a free-standing (001) film of 6 cation layers cut from polar orthorhombic (Pca21) HfO2, polar axis c, with 1 × (O replaced by NH) on each face per 26 Å² cell, faces named by its polarization as cut
functional: one-shot HSE06 on r2SCAN+rVV10 orbitals and geometries
remark: not checked against measurements; the film left that phase as it relaxed, and what it became depends on the search; rough, as the bare film leaves this phase
energy change from the bare film (per O replaced by NH, taking up NH3 and giving off H2O, negative if favorable): 1.051 eV

gas-phase reaction Ru(C2H5)Cp(CO)2 + Si(OH)(NH2)3 → Ru(OSi(NH2)3)Cp(CO)2 + C2H6, second reactant: a molecular model of a silanol on nitride; surface modeled: silicon nitride
functional: transition-state theory with Eckart tunneling on ωB97M-V//ωB97X-D3(BJ)
remark: not checked against measurements
log10 of the rate constant in cm³ molecule⁻¹ s⁻¹ (100 °C, high-pressure limit): -44.2
log10 of the rate constant in cm³ molecule⁻¹ s⁻¹ (200 °C, high-pressure limit): -38.4
log10 of the rate constant in cm³ molecule⁻¹ s⁻¹ (300 °C, high-pressure limit): -34.5
log10 of the rate constant in cm³ molecule⁻¹ s⁻¹ (400 °C, high-pressure limit): -31.8

amorphous InGaZnO4 of low density (5.24 g/cm³), O atom (of a hydroxyl; neighbours Zn at 1.96 Å (which has 4 O), In at 2.13 Å (5 O); H at 0.966 Å; 0.97 Å from the defect) at interstitial H (charge +1; as a hydroxyl; nearest metals Zn at 2.5 Å, In at 2.7 Å, Ga at 3.2 Å, Ga at 3.4 Å and Zn at 3.5 Å)
functional: LAK ΔSCF on r2SCAN geometries
remark: a learned potential made the glass; without the cell's charged background, about 0.2 eV higher per unit of positive charge
core-level O 1s binding-energy shift (relative to its element's mean in the defect-free film): 1.67 eV

polar orthorhombic (Pca21) HfO2 with Cd on 9.38% of the cation sites and compensating vacancies on 4.69% of the O sites, 0 GPa, Hf29Cd3O61 quasirandom supercell, single configuration, single domain, 1-axis on the long axis, 3-axis on the polarization vector as defined from cubic fluorite
functional: r²SCAN
remark: not checked against measurements
elastic constant C44: 74 GPa
elastic constant C55: 54 GPa
elastic constant C66: 98 GPa

H-transfer step from adsorbed BHCl to the Co(0001) surface, BHCl* → BCl* + H*
functional: RPBE//rev-vdW-DF2
activation barrier from the adsorbed reactant: 0.07 eV

subsurface interstitial N under the Rh(100) surface, 1.7 N atoms/nm², most stable site up to 2.15 Å deep
functional: RPBE on rescaled rev-vdW-DF2 geometries
remark: the same calculation in rev-vdW-DF2 missed its lab check on pure metals
absorption energy (N taken from gaseous NH3 minus 3/2 H2, negative if exothermic): 2.21 eV
energy relative to N on the surface: 1.50 eV

gaseous SiH(NSi2H6), name: (disilylamido)hydridosilicon
functional: PBE0-D3(BJ)//ωB97X-D3(BJ)
remark: not checked against measurements
vertical ionization energy: 8.58 eV
adiabatic ionization energy: 7.99 eV
vertical electron affinity: 0.62 eV
adiabatic electron affinity: 0.94 eV
anion vertical detachment energy: 1.20 eV

borophosphosilicate glass with three B and two P to 14 Si (modelled as Si28B6P4O75), one Cl2 molecule, at one cell's bottleneck, in a ring of 7 Si, 3 B, 1 P and 11 O atoms, centred 1.73 Å from the nearest atom of the undisturbed glass, closest contact Cl to B 2.62 Å
functional: r2SCAN+rVV10
remark: not checked against measurements; the glass is a bond-switching model; bonds of the glass change
barrier to permeation (highest point of the easiest path through the glass, relative to the free gas): 1.58 eV
barrier to diffusion (highest point of the easiest path through the glass, relative to the lowest site): 2.06 eV
zero-point correction to the barrier to permeation: 0.04 eV

cleavage of the SbHF–H bond in gas-phase SbH2F
functional: r2SCAN-D4//ωB97X-D3(BJ)
remark: not checked against measurements
bond dissociation energy at 0 K: 2.67 eV

β-Si3N4, P_Si, total spin moment of 1 μB in the -2 charge state and 0 μB in the -3 charge state
functional: HISS
remark: it has rearranged away from the named sites; one charge is never the lowest (negative U); such values missed their lab check
relaxation energy (charge -2, from the geometry of charge -3): 1.45 eV
Huang Rhys factor (charge -2, from the geometry of charge -3): 28
effective phonon energy (charge -2, along the -2/-3 configuration coordinate): 46 meV
relaxation energy (charge -3, from the geometry of charge -2): 1.34 eV
Huang Rhys factor (charge -3, from the geometry of charge -2): 23
effective phonon energy (charge -3, along the -2/-3 configuration coordinate): 54 meV

non-crystalline In–Ga–Zn oxide with [In]:[Ga]:[Zn] = 1:3:2, In atom (bonded to 5 O; 2.67 Å from the defect) at interstitial H (charge +1; as a hydroxyl; nearest metals Ga at 2.4 Å, In at 2.7 Å, In at 2.7 Å, Ga at 3.0 Å and Zn at 3.3 Å)
functional: r²SCAN
remark: such values missed their lab check, which had only other elements; a learned potential made the glass; the sign means little, as η is near 1
quadrupole coupling C_Q of ¹¹⁵In: -171 MHz
field-gradient asymmetry η: 0.91

a 6-atom W cluster on monolayer WSe2, unreacted with the surface
functional: r2SCAN+rVV10
remark: this method missed its lab check
energy of the heaped or upright form less the flat-lying form: -3.00 eV

orthorhombic NiSi (Pnma), Si excess of 0.2 at.%
functional: PBEsol + dilute-defect thermodynamics
remark: the same calculation in r2SCAN missed its lab check on diffusion in compounds; a lower path may exist
effective activation energy at 300 °C of diffusion by the Ni vacancy, formation plus migration (along b): 2.14 eV
effective activation energy at 300 °C of diffusion by the Si antisite-vacancy pair, formation plus migration (along b): 1.92 eV

hydroxylated monoclinic ZrO2(-111), with 4.5 bridging OH per nm², O atom (bonded to C, and to Zr of the surface) of intact adsorbed acetic acid, coverage 0.75 per nm²
functional: HSE06 ΔSCF on r2SCAN+rVV10 geometries
remark: not checked against measurements; at best metastable, as a reacted form is lower; a bond of the surface opens
core-level O 1s binding-energy shift (relative to O bonded to C in gaseous AcOH): -1.37 eV

anatase-type TiO2 with 1 Be on the Ti sublattice and 1 Be in interstitial positions per 16 formula units, energetically most favorable arrangement found, stress-free cell (P1), referred to ideal anatase axes with a ≤ b, mechanically clamped single-domain response at 0 K
functional: DFT-LDA
remark: the same calculation in r2SCAN+rVV10 missed its lab check; the cell is polar, so this may be a frozen ferroelectric's response
mean static permittivity: 36.2
static permittivity along a: 36.9
static permittivity along b: 48.4
static permittivity along c: 23.3

orthorhombic Y2Ir3Si5 (Ibam), at the r2SCAN equilibrium geometry, lattice constants ordered c < a < b
functional: r²SCAN
ballistic conductance per area (across the (001) plane): 0.294 ×10¹⁵ S/m²
ballistic conductance per area (across the (100) plane): 0.217 ×10¹⁵ S/m²
ballistic conductance per area (across the (010) plane): 0.236 ×10¹⁵ S/m²
ballistic conductance per area (across the (110) plane): 0.236 ×10¹⁵ S/m²
ballistic conductance per area (across the (101) plane): 0.280 ×10¹⁵ S/m²
ballistic conductance per area (across the (011) plane): 0.283 ×10¹⁵ S/m²

a-Al2O3 functionalized with OH at 7.2 groups/nm², reacted Mo(NMe2)4 (turned into C8H25MoN4 (with H from the slab, on O)), areal coverage of 0.90 per square nanometer
functional: r2SCAN on r2SCAN+rVV10 geometries
remark: one small patch, and a learned potential made the glass; the surface is metastable, as it has a lower form; other products may be lower
shift of the vacuum level by the adsorbate (relative to the adsorbate-free surface): -1.29 eV

monoclinic WP2 (C2/m), r2SCAN-optimized geometry with lattice parameters b < c < a
functional: HSE06 + Boltzmann transport with a constant mean free path
remark: the same calculation in r2SCAN missed its lab check; a component's sign depends on the scattering that is assumed; so anisotropic that a polycrystal's value can lie far from the mean
ordinary weak-field Hall coefficient at 295 K (negative if electron-like) (averaged over directions): -3.91 ×10⁻¹⁰ m³/C

BuSH adsorbed on α-quartz SiO2(0001) with 9.7 geminal silanols per nm², molecular adsorbate, areal density 0.70 nm⁻²
functional: r2SCAN+rVV10
deformation energy of the surface: 0.24 eV
deformation energy of the adsorbate: 0.01 eV
interaction energy of the deformed adsorbate and surface: -0.76 eV
nonlocal dispersion term of the adsorption energy: -0.27 eV

monoanion [MoO2(C6H4O2)(OH)(H2O)]⁻ in water solution, distorted octahedral, singlet, ligand bound by 2 phenolic O; ligand, in any protonation state: catecholate
functional: B3LYP-D4/C-PCM with no outer waters
highest harmonic wavenumber: 3841 cm-1

one N atom filling a monovacancy 2.2 Å beneath the Nb(110) surface, nitrogen relaxes away from the ideal site
functional: rev-vdW-DF2
remark: metastable, as a structure with a displaced host atom lies over 1 eV lower
height of N above the clean surface's top atoms: -1.17 Å
displacement of N from the lattice site: 1.62 Å
distance from N to the nearest Nb: 2.08 Å
Bader charge of N: -1.53 e
largest displacement of a host atom: 0.50 Å

CuAu-ordered Ga0.5Al0.5As, Au_Al, ordered alloy
functional: DD-RSH-CAM
emission width at 300 K (hole capture at charge -2): 0.20 eV

freestanding (001) film of orthorhombic TiO2 (brookite, space group Pbca) with a thickness of 6 cation layers, reference cell for hkl: 9.2 × 5.4 × 5.1 Å, O → NH substitutions per face: 2 per 50 Å²
functional: one-shot HSE06 on r2SCAN+rVV10 orbitals and geometries
remark: this method missed its lab check; sensitive to the arrangement of H; the k-mesh can miss a band edge
ionisation energy (from the bulk band edge, mean of both faces): 7.44 eV

cation-codoped polar orthorhombic ZrO2 containing Sr (3.12% of cation sites) and Mo (3.12% of cation sites), 0 GPa, Zr30SrMoO64 quasirandom supercell, single configuration, single domain, 1-axis on the long axis, 3-axis on the polarization vector as defined from cubic fluorite
functional: r²SCAN
remark: not checked against measurements
elastic constant C44: 80 GPa
elastic constant C55: 67 GPa
elastic constant C66: 108 GPa

cubic CaPb3 (Pm-3m), r2SCAN-relaxed structure
functional: r2SCAN+SOC + Boltzmann transport with a constant mean free path
remark: the same calculation in r2SCAN missed its lab check; the lattice has imaginary phonons at 295 K in one or more functionals
apparent carrier density from the size of the mean Hall coefficient at 295 K: 0.465 ×10²² cm⁻³
Hall mobility at 295 K per nm of mean free path: 4.58 cm²/(V s)

reaction Ir(EtCp)(cod)* → Ir(cyclo[CCH2CH2CHCHCH2CH2CH])(EtCp)* + H* on Ir(111) precovered with 7.4 O per nm², 1.61 nm² cell, cod: 1,5-cyclooctadiene
functional: harmonic transition-state theory on rev-vdW-DF2
remark: this method missed its lab check on clean surfaces' barriers; includes a transfer of charge that depends on the cell, and is probably overstated; may be too fast, as any rise to the separated fragments isn't counted
log10 of the forward rate constant in s⁻¹ (200 °C): 2.2
log10 of the forward rate constant in s⁻¹ (300 °C): 4.1
log10 of the forward rate constant in s⁻¹ (400 °C): 5.4

LuIr3B2 (P6/mmm)
functional: HSE
remark: not checked against measurements; the lattice has imaginary phonons at 295 K in one or more functionals
product ρλ of resistivity and mean free path (constant mean free path, along a): 26.1 ×10⁻¹⁶ Ω m²
product ρλ of resistivity and mean free path (constant mean free path, along c): 12.2 ×10⁻¹⁶ Ω m²
product ρλ of resistivity and mean free path (constant mean free path, averaged over directions): 18.9 ×10⁻¹⁶ Ω m²

neutral Co atom interacting with a neutral Ru atom in vacuum, most stable electronic state found, E = 0 for the dissociated atoms
functional: scalar-relativistic PBE0
remark: not checked against measurements
interaction energy (0.3 Å apart): 7658.8 eV
interaction energy (0.35 Å apart): 5139.8 eV
interaction energy (0.4 Å apart): 3567.9 eV
interaction energy (0.45 Å apart): 2542.9 eV
interaction energy (0.5 Å apart): 1864.3 eV
interaction energy (0.6 Å apart): 1006.7 eV

formation of dmap* and SiH* from SiHOCH(CH2N(CH3)2)(CH3)* on the (111) surface of copper, dmap: 1-dimethylamino-2-propoxide
functional: rev-vdW-DF2
remark: not checked against measurements
reaction energy (each species adsorbed separately): 0.71 eV

bare Ru(0001) versus amorphous TiO2 with 4.1 OH per nm², initial uptake of RuO4 with no inhibitor, precursor at 10 Pa
functional: transition-state theory on optB88-vdW//r2SCAN+rVV10 (no better than guessing on published processes)
remark: r2SCAN+rVV10 missed its lab check on sticking probabilities; first steps on ideal surfaces, not a film's selectivity; one patch of a glass that a learned potential made; the limits are for a further step that takes 1 s or no time; this approach missed its lab check on selectivity; uptake on Ru(0001) may be too high
lower limit of log10 of the uptake rate on Ru(0001) over that on TiO2 (150 °C): 12.0
lower limit of log10 of the uptake rate on Ru(0001) over that on TiO2 (250 °C): 10.6
lower limit of log10 of the uptake rate on Ru(0001) over that on TiO2 (350 °C): 9.7
upper limit of log10 of the uptake rate on Ru(0001) over that on TiO2 (150 °C): 20.5
upper limit of log10 of the uptake rate on Ru(0001) over that on TiO2 (250 °C): 20.0
upper limit of log10 of the uptake rate on Ru(0001) over that on TiO2 (350 °C): 19.6

gaseous TiClBr2, name: dibromochlorotitanium
functional: binary-encounter-Bethe (BEB) theory on Hartree-Fock orbitals with an ωB97M-V threshold
remark: not checked against measurements; its ionization threshold is unsure; Hartree-Fock's electronic state may differ from DFT's
electron-impact ionization rate coefficient (Maxwellian electrons, kT = 2 eV): 4.3e-16 m³/s
electron-impact ionization rate coefficient (Maxwellian electrons, kT = 3 eV): 3.5e-15 m³/s
electron-impact ionization rate coefficient (Maxwellian electrons, kT = 5 eV): 2.2e-14 m³/s
electron-impact ionization rate coefficient (Maxwellian electrons, kT = 10 eV): 1.1e-13 m³/s

Br-transfer step from adsorbed Al(CH3)3Br to the Mo(110) surface, Al(CH3)3Br* → Al(CH3)3* + Br*
functional: harmonic transition-state theory on RPBE//rev-vdW-DF2
remark: an adsorbate has partly split; a pose with a barely broken bond is lower; the path may rise further; only an estimate, as no saddle converged; further bonds break past the saddle
log10 of the forward rate constant in s⁻¹ (200 °C): 11.3
log10 of the forward rate constant in s⁻¹ (300 °C): 11.4
log10 of the forward rate constant in s⁻¹ (400 °C): 11.5